[harmonic transition-state theory on r2SCAN+rVV10//rev-vdW-DF2] elementary step SiCl2CH3* + * → SiClCH3* + Cl* on Mo5Si3(110) with Si termination (remark: the same calculation in rev-vdW-DF2 missed its lab check on barriers): log10 of the forward rate constant in s⁻¹ at 200 °C = 9.7, log10 of the forward rate constant in s⁻¹ at 300 °C = 10.3, log10 of the forward rate constant in s⁻¹ at 400 °C = 10.7, log10 of the backward rate constant in site⁻¹ s⁻¹ at 300 °C and unit coverages = 2.9
[harmonic transition-state theory on rev-vdW-DF2] Rh(acac)3* ⟶ Rh(CH3C(O)CHC(CH2)O)(acac)2* + H* over Rh(111) at a precoverage of 11.4 Al nm⁻², 1.57 nm² cell, acac: acetylacetonate (remark: this method missed its lab check on clean surfaces' barriers; the surface itself rearranges; the layer has a lower arrangement that the search missed; the search may have missed a lower arrangement of the layer; may be too fast, as any rise to the separated fragments isn't counted): log10 of the forward rate constant in s⁻¹ at 200 °C = 5.2, log10 of the forward rate constant in s⁻¹ at 300 °C = 6.4, log10 of the forward rate constant in s⁻¹ at 400 °C = 7.3
[harmonic transition-state theory on rev-vdW-DF2] the reaction cyclo[CCHCHCHCHCH]* → cyclo[CCCHCHCHCH]* + H* on Ir(100) (remark: this method missed its lab check on barriers): log10 of the forward rate constant in s⁻¹ at 200 °C = 10.4, log10 of the forward rate constant in s⁻¹ at 300 °C = 10.9, log10 of the forward rate constant in s⁻¹ at 400 °C = 11.3, log10 of the backward rate constant in site⁻¹ s⁻¹ at 300 °C and unit coverages = 7.0
[harmonic transition-state theory on r2SCAN+rVV10//rev-vdW-DF2] reaction Zr(CH3)I3(a) + H(a) → ZrI3(a) + CH4(a) on Al-terminated (110) D0₂₃-ZrAl3 (remark: the same calculation in rev-vdW-DF2 missed its lab check on barriers): log10 of the forward rate constant in s⁻¹ at 200 °C, per site at unit coverages = 3.1, log10 of the forward rate constant in s⁻¹ at 300 °C, per site at unit coverages = 4.9, log10 of the forward rate constant in s⁻¹ at 400 °C, per site at unit coverages = 6.2, log10 of the backward rate constant in site⁻¹ s⁻¹ at 300 °C and unit coverages = 4.6